First-principles data

In-Ga-Zn oxide (amorphous, 2:3:1 metal atomic ratio), In atom (neighbours O at 2.17, 2.18, 2.19, 2.21 and 2.36 Å; H at 1.98 Å; nearest metal In at 2.98 Å; 1.98 Å from the defect) at an O vacancy holding one H (charge 0; as H on metal; the missing O was bonded to 1 In and 2 Ga; nearest metals Ga at 1.8 Å, Ga at 1.9 Å, In at 2.2 Å, Ga at 3.5 Å and Ga at 3.8 Å) by LAK on r²SCAN geometries (remark: not checked against measurements; a learned potential made the glass; the isotropic part lacks core polarization; this form is never the stable one in HSE06) → ¹¹⁵In isotropic hyperfine coupling constant 190 MHz, A<sub>min</sub>(¹¹⁵In) (hyperfine principal value of smallest magnitude) 179 MHz, ¹¹⁵In hyperfine coupling tensor principal component (intermediate in magnitude) 180 MHz, strongest principal hyperfine coupling to the indium-115 nucleus 211 MHz
gaseous TaO(OMe)3, name: trimethoxooxotantalum by ωB97X-D3(BJ) → minimum center–ligand bond length r(Ta–O) 1.726 Å, center-to-ligand d<sub>max</sub>(Ta–O) 1.900 Å, θ<sub>min</sub>(O–Ta–O) 108 °, largest O–Ta–O bond angle 111 °
substitutional In on one Si site 4.2 Å below the Si-terminated TaSi<sub>2</sub>(10-12) surface by rev-vdW-DF2 → signed vertical distance of In above the clean slab's top atoms -4.07 Å, In displacement from the ideal lattice site 0.10 Å, d<sub>min</sub>(In–Si) 2.65 Å, d<sub>min</sub>(In–Ta) 2.74 Å, net charge on indium (Bader partitioning) -0.05 e, maximum displacement of the host atoms 0.24 Å
the reaction SiHF2* → SiF2* + H* on Co/Si-terminated CoSi(100) by RPBE//rev-vdW-DF2 (remark: not checked against measurements) → reaction energy relative to isolated adsorbed species, without coadsorbate interactions 0.09 eV
the reaction Ni(CH2CHCH2)2(g) + 3 Al(CH3)3(g) → NiAl3(s) + 15/2 C2H2(g) + 11 H2(g) by RPBE//rev-vdW-DF2 (remark: this method missed its lab check, putting depositions too far uphill) → ΔE<sub>elec</sub> of reaction 18.36 eV, reaction free energy at 200 °C with each gas at 1 bar 7.76 eV, reaction free energy at 300 °C with each gas at 1 bar 6.02 eV, reaction free energy at 400 °C with each gas at 1 bar 4.26 eV
biaxially strained (+3.0%) clean Si(001)-(2×1), reaction Si2H6(g) → Si2H5* + H* (dissociative adsorption) at the two atoms of one dimer (bare Si and bare Si), surface cell area 2.51 nm² by transition-state theory on RPBE//r²SCAN+rVV10 (remark: r2SCAN+rVV10 missed its lab check on barriers) → log10 of the number of barrier crossings per second per free site from the gas at 1 Torr, 400 °C -0.1, log10 of the number of barrier crossings per second per free site from the gas at 1 Torr, 600 °C 0.3, log10 of the number of barrier crossings per second per free site from the gas at 1 Torr, 800 °C 0.6, log10 of the number of barrier crossings per second per free site from the gas at 1 Torr, 1000 °C 0.8
ZrHfO<sub>4</sub> (space group Pc, no. 7), F substitutional on O, polar orthorhombic phase, Hf and Zr in alternate (001) planes, charge +1, on the O site with 2 Hf at 2.04 to 2.13 Å and 1 Zr at 2.17 Å, atom: Hf with 6 O at 2.09 to 2.21 Å and 1 F at 2.14 Å, 2.1 Å from the defect by HSE06 ΔSCF on r²SCAN geometries (remark: such values missed their lab check, which had only other elements; the frozen core may make Hf's shifts 10 to 20% too large) → Hf 4f XPS chemical shift relative to the defect-free host 0.45 eV
adsorbed Mo(CH<sub>2</sub>CHCH<sub>2</sub>)<sub>4</sub> on Mo(110) by detailed balance with unit sticking on RPBE//rev-vdW-DF2 (remark: the same calculation in rev-vdW-DF2 missed its lab check on binding energies) → log10 of the desorption rate constant in s⁻¹ at 200 °C 10.7, log10 of the desorption rate constant in s⁻¹ at 300 °C 11.8, log10 of the desorption rate constant in s⁻¹ at 400 °C 12.5
gaseous WF5(OH), name: pentafluoro(hydroxo)tungsten by ωB97M-V//ωB97X-D3(BJ) → cation energy change on optimisation from the neutral molecule's geometry -1.86 eV, energy change of the anion on relaxation from the neutral geometry -0.72 eV
In-Ga-Zn oxide (amorphous, 10:1:1 metal atomic ratio), In atom (with a share of the trapped electrons; neighbours O at 2.06, 2.14 and 2.19 Å; nearest metal In at 3.07 Å; 3.76 Å from the defect) at interstitial H (charge -1; as a hydroxyl; nearest metals In at 2.6 Å, In at 2.7 Å, In at 2.7 Å, In at 2.8 Å and In at 2.9 Å) by r2SCAN meta-GGA (remark: such values missed their lab check, which had only other elements; a learned potential made the glass; it may ionize in a larger cell; metals trap two of the electrons, and in HSE06 such forms are almost never as stable as charge +1) → quadrupole coupling constant C_Q of ¹¹⁵In -185 MHz, quadrupole asymmetry parameter η 0.60
a-HfF<sub>4</sub>, reaction Hf(TMEDA)* + 4 F* → Hf vacancy + HfF4(TMEDA)(g) (TMEDA = tetramethylethylenediamine) at a top Hf atom (originally bonded to 6 F), surface unit cell of 1.39 nm² by ωB97M-V//r²SCAN+rVV10 (remark: not checked against measurements; one site of one small amorphous model) → ΔE<sub>des</sub> of the etch product 3.31 eV
Ru(10-10) surface carrying 13.1 adsorbed oxygen atoms per nm², with no termination before adsorption, removal of one surface atom as Ru(g), surface unit cell of 0.92 nm² by r²SCAN+rVV10 (remark: not checked against measurements; an upper bound; r2SCAN+rVV10's magnetism here may be an artefact) → energy required for removal at the least strongly held site found, any ligands being taken from the surface 7.49 eV
underdense amorphous InGaZnO<sub>4</sub> of density 5.24 g/cm³, Ga atom (bonded to 4 O; 3.56 Å from the defect) at an O vacancy holding one H (charge -1; as H on metal; the missing O was bonded to 1 Ga and 2 Zn; nearest metals Zn at 1.6 Å, Ga at 1.7 Å, Zn at 2.1 Å, Zn at 2.8 Å and Zn at 3.7 Å) by r2SCAN meta-GGA (remark: such values missed their lab check; a learned potential made the glass; it may ionize in a larger cell; metals trap two of the electrons, and in HSE06 such forms are almost never as stable as charge +1) → gallium-71 quadrupolar coupling C_Q -8.1 MHz, quadrupole asymmetry parameter η 0.48
gallium- and fluorine-doped tetragonal ZrO<sub>2</sub> (space group P42/nmc) with Ga on 3.12% of the cation sites and F on 1.56% of the anion sites, 0 GPa, Zr<sub>31</sub>GaO<sub>63</sub>F quasirandom supercell, single configuration by r²SCAN+rVV10 → density ρ 6.064 g/cm3, effective polar phonon wavenumber 206 cm-1
amorphous In-Ga-Zn oxide (In:Ga:Zn = 4:1:1), In atom (with a share of the trapped electrons; neighbours O at 2.14, 2.23 and 2.27 Å; nearest metal In at 2.88 Å; 3.55 Å from the defect) at interstitial H (charge -1; as a hydroxyl; nearest metals Zn at 2.2 Å, In at 2.4 Å, In at 2.6 Å, Ga at 2.7 Å and Zn at 3.2 Å) by r2SCAN meta-GGA (remark: a learned potential made the glass; the structure isn't a minimum in HSE06; metals trap two of the electrons, and in HSE06 such forms are almost never as stable as charge +1; includes a lasting rearrangement of the glass) → change in s-orbital occupation in the atomic sphere relative to the same atom in the defect-free structure 0.21
rock-salt MgO with 1 Be for Mg in 16 formula units, (111) film at 0% biaxial strain, space group R3m by DFT (PBEsol) (remark: not checked against measurements) → energy of the strained cell relative to the stress-free cell 0.0 meV per formula unit, in-plane stress (σ<sub>xx</sub> + σ<sub>yy</sub>)/2 (tensile positive) 0.0 GPa